One impact of a neutral 5 eV F atom on bare W(110) surface (normally incident on a substrate at 0 K, aimed 0.1 Å off the outermost tungsten atom, along a line 0.10 Å from top-layer tungsten and 1.48 Å from tungsten 2.1 Å beneath the top) was studied in r2SCAN molecular dynamics (remark: the total energy wasn't well conserved; one trajectory, not a mean), where its highest single-atom tungsten recoil energy in the target equals 1.78 eV.